Ti4C2SbP [P-6m2, no. 187]
functional: PET-MAD-S 1.6 (machine-learned potential)
elastic tensor component C44: 104.6 GPa
ν (Hill average): 0.227
longitudinal sound velocity vl (polycrystalline): 7.046 km/s
S-wave velocity of the polycrystalline material: 4.186 km/s
θD from the mean sound velocity: 576.8 K

AlMo [Fd-3m, no. 227], (110) face, 6.5 Å slab
functional: r2SCAN
average DOS within approximately ±0.2 eV of the Fermi level: 0.656 states/eV per atom

V2MnCa2O8 [C2/m, no. 12]
functional: r²SCAN+rVV10
highest spin magnetic moment among all atomic sites: 2.630 Bohr magnetons

K2Rb2OBr2 [I4/mmm, no. 139]
functional: LDA
bulk modulus K: 22 GPa

ScSbO4 [P21/c]
functional: LDA
remark: doubtful: it includes the strain energy of another functional's geometry
E_form: -2.7 eV/atom

IrMgGe [P4/nmm, no. 129], (100) face, 12.2 Å slab
functional: LDA
workfunction: 4.5 eV

LaNi2Al5 [Immm], (010) surface, 7.0 Å film
functional: SG4
workfunction: 3.8 eV

CoPt4Cu7 [P2/m]
functional: MACE-MPA-0 (machine-learned potential)
S-wave velocity of the polycrystalline material: 2.089 km/s
θD from the mean sound velocity: 295.1 K

AlCo5 [P-62m, no. 189], (10-10) face, 11.2 Å slab
functional: SevenNet-0 (machine-learned potential)
surface energy: 2.2 J m-2

In2ZnAg4 [C2/m, no. 12], (100) face, 5.8 Å slab
functional: r²SCAN+D3(BJ)-ATM
surface energy: 0.9 J m-2

PtSe4 [P21/c], sheet, 1 layer
functional: HSE06+D3(BJ)
ionization potential: 5.3 eV

AlPtCoIr [P4mm, no. 99], Ge replacing Al, 25% Ge doping
functional: r²SCAN+rVV10
average DOS within approximately ±0.4 eV of the Fermi level: 0.460 states/eV per atom
spin polarization ratio near the Fermi energy: -41.04 %
total magnetization of the cell: 10.25 Bohr magnetons
highest spin magnetic moment among all atomic sites: 2.218 Bohr magnetons